{"compound": "CsLaIn2I6", "space_group": "R3", "system": "-0.8% biaxial strain in the (0001) plane", "method": "DFT-PBEsol", "strain energy Es [meV per atom]": 0.251, "avg. in-plane stress (+ = tension) [GPa]": -0.103}
{"compound": "AlGaNP", "space_group": "P1", "system": "+1.5% uniaxial strain along [100]", "method": "hybrid DFT (HSE06)", "strain energy Es [meV per atom]": 1.775, "uniaxial tensile stress (negative in compression) [GPa]": 2.525}
{"compound": "ordered Ga0.5Al0.5BN2", "space_group": "R3m", "system": "+0.5% biaxial strain in the (0001) plane", "method": "DFT-PBEsol", "strain energy Es [meV per atom]": 0.653, "avg. in-plane stress (+ = tension) [GPa]": 2.730}
{"compound": "NaCuHgSnSe4", "space_group": "I-4", "system": "+2.4% biaxial strain in the (110) plane", "method": "r²SCAN+rVV10", "strain energy Es [meV per atom]": 7.675, "avg. in-plane stress (+ = tension) [GPa]": 1.887}
{"compound": "GaAl2P3", "space_group": "Imm2", "system": "+2% uniaxial strain along [100], other dimensions held", "method": "DFT-PBEsol", "strain energy Es [meV per atom]": 3.830, "uniaxial tensile stress (negative in compression) [GPa]": 3.056}
{"compound": "SrO2 (strontium peroxide)", "space_group": "Cmcm", "system": "+2.25% uniaxial strain along [001], other dimensions held", "method": "r²SCAN+D3(BJ)", "strain energy Es [meV per atom]": 4.449, "uniaxial tensile stress (negative in compression) [GPa]": 3.558}
{"compound": "HfNbC2", "space_group": "R-3m", "system": "+3% biaxial strain in the (11-20) plane, other dimensions held", "method": "PET-OMat-S (machine-learned potential)", "strain energy Es [meV per atom]": 38.53, "avg. in-plane stress (+ = tension) [GPa]": 16.25}
{"compound": "InGa2N3", "space_group": "I-4m2", "system": "+3% uniaxial strain along [001], other dimensions held", "method": "GFN1-xTB (tight binding)", "strain energy Es [meV per atom]": 5.083, "uniaxial tensile stress (negative in compression) [GPa]": 3.760}